CsRbTlBi (Imm2, #44), (010) surface plane, 15.7 Å film by PBEsol => calculated energy band gap 0.00 eV
Pt4PdZn5 (P4/mmm), (101) surface, 11.2 Å film by HSE06 => calculated energy band gap 0.00 eV
Zr2TaSiC4 (P3m1, #156), (11-20) surface plane, 5.1 Å film by BEEF-vdW => calculated energy band gap 0.00 eV
V3C (Pnma, #62), (100) surface plane, 8.2 Å film by r²SCAN+rVV10 => calculated energy band gap 0.00 eV
ordered PbSe0.75Te0.25 (P21/m, #11), (100) surface plane, 10.1 Å film by SCAN (remark: doubtful: the cells may differ in a second way, such as a distortion that only some of them made, so their differences needn't come from the stated change) => calculated energy band gap 1.23 eV
PtTeSe4 (C2/m), sheet, 3 layers by LDA => calculated energy band gap 0.00 eV
TaV2Mn3 (P4/mmm, #123) by HSE06 => calculated energy band gap 0.00 eV
Ba2Sr2PBr5 (Immm) by GLLB-SC => calculated energy band gap 4.18 eV
In2Ga2STe5 (Cm, #8) by HISS => calculated energy band gap 0.92 eV
SrBiF5 (C2/c, #15) by vdW-DF3-opt2 => calculated energy band gap 4.62 eV
TaCo4Al3 (I4/mmm, #139), (100) surface plane, 10.2 Å film by HSE06 => calculated energy band gap 0.00 eV
BaCaAsF, (101) thin film, about 8 Å thick (on the ordered crystal's own axes), with Cd for the outermost Ca by PBEsol => calculated energy band gap 1.20 eV
Rb2TeAt6 (I4/m), (101) surface, 20.2 Å film by HSEsol => calculated energy band gap 1.72 eV
ZrTa2Nb3 (P4/mmm, #123), (110) surface plane, 4.7 Å film by HSE06 => calculated energy band gap 0.00 eV
Sn2Si5 (C2/m, #12), (001) surface plane, 9.2 Å film, hydrogen-capped by HISS => calculated energy band gap 1.48 eV
w-boron arsenide by GFN1-xTB (tight binding) => calculated energy band gap 2.00 eV [measured: BAs (F-43m): band gap = 1.8 eV (approximate value)]